Calculations on an O atom (neighbours Ga at 1.84 Å (which has 4 O), Zn at 1.98 Å (4 O), In at 2.11 Å (5 O); 3.14 Å from the defect) at an O vacancy (charge +2; the missing O was bonded to 2 In and 1 Ga; nearest metals In at 2.2 Å, Ga at 2.3 Å, Zn at 2.8 Å and In at 3.3 Å) in low-density a-InGaZnO$_{4}$ (ρ = 4.75 g/cm³) with LAK with a full core hole on r²SCAN geometries (remark: such values missed their lab check; a learned potential made the glass; includes a lasting rearrangement of the glass) yield an E$_{onset}$(with defect) − E$_{onset}$(without defect) for the same atom's O K-edge absorption of 0.06 eV and an O K-edge XAS centroid shift vs. the same atom in the defect-free structure of -0.37 eV.